Computed values

At the DD-RSH-CAM level, C on Sb's site in InGaAlSb3 (Imm2) (site 2b at 0 0.5 0.59) shows a charge-state transition level (0/−1) referenced to the VBM of 0.02 eV and a charge-state transition level (0/−1) under the CBM of 1.02 eV.
At the r²SCAN level, the (10-11) facet of SmIr3B2 (P6/mmm, #191) (terminated by a half layer of Ir over B) shows a work function of 4.0 eV.
At the r²SCAN level, the (1 0 0) facet of LaSi5 (C2/m, #12) (terminated by Si over Si and Si) shows a mean in-plane tensile surface stress of 1.6 N/m.
At the r²SCAN with HSE06 band edges level, Hg vacancy in CuHg2AlS4 (I-4) (site 2c at 0 0.5 0.25) shows a charge-state transition level (0/−1) referenced to the VBM of 0.23 eV, a charge-state transition level (0/−1) under the CBM of 1.10 eV, a charge-state transition level (−1/−2) referenced to the VBM of 0.24 eV and a charge-state transition level (−1/−2) under the CBM of 1.10 eV.
According to r²SCAN, the (010) surface of BaPtCd2 (Cmcm) (ending in Ba over 2 Cd) has a mean in-plane tensile surface stress of 0.6 N/m.
According to DD-RSH-CAM, F on Se's site in gamma-InSe (R3m) (site 3a at 0 0 0.28) has a ZPL for capture of a valence-band hole (initial charge state 0) of 1.05 eV, a Franck–Condon shift for hole capture at charge 0 of 0.67 eV, a mean phonon energy ħω for hole capture at q = 0 of 16 meV, a lower limit of the Huang-Rhys parameter for hole capture at q = 0 of 41.8 and a classical barrier for nonradiative hole capture in charge state 0 of 0.05 eV.
According to r²SCAN+rVV10, the (210) surface of Cd4TeSe3 (P-43m) (ending in Se (out of TeSe) over Cd, half a plane of Se and Cd, from the bulk band edges) has an EA of 5.5 eV.
At the r²SCAN+rVV10 level, the (11-1) surface of Cs4Re6(CN)4S9 (P-1) (ending in 2 N (out of CsN2S2) over Cs (out of Cs2S2), 2 C, CsS2 (out of Cs2S2), 2 S, 2 Re, CsS2 (out of CsN2S2) and CsN2S2, from the bulk band edges) shows an E_vac − E_VBM of 5.0 eV.
According to r²SCAN with HSE06 band edges, a selenium vacancy (VSe) in Zn3BeSe4 (P-43m, #215) has a full width at half maximum of the emission band at 300 K for hole capture at charge +1 of 0.58 eV.
According to r²SCAN, a neutral phosphorus vacancy (VP) in Cu2P7 (C2/m, #12) (site 4i at 0.47 0 0.64, P-rich) has an E_form of 1.5 eV.
According to r²SCAN+rVV10 with HSE06 band edges, an aluminum dopant on a tin site (AlSn) in La3CuSnSe7 (P6_3, #173) (remark: further charges may be stable) has a charge-state transition level (0/−1) referenced to the VBM of 0.23 eV and a charge-state transition level (0/−1) under the CBM of 1.95 eV.
According to r²SCAN with HSE06 band edges, a molybdenum vacancy (VMo) in In6MoO12 (R-3, #148) (in the growth that favours it most) has a formation energy at the VBM for charge state +4 of 0.51 eV, a formation energy at the VBM for charge state +3 of 1.96 eV, a formation energy at the VBM for charge state +1 of 6.33 eV, a formation energy at the VBM for charge state -1 of 9.83 eV, a formation energy at the VBM for charge state -2 of 11.95 eV and a formation energy at the VBM for charge state -3 of 14.34 eV.